Task: estimate the BEEF-vdW result for GaBNSb (Cm, monoclinic).
Answer: mean atomic volume 15.7 Å³ per atom

Task: estimate the DFT-PBEsol result for Ti4C2SnP (P-6m2).
Answer: mean atomic volume 13.4 Å³ per atom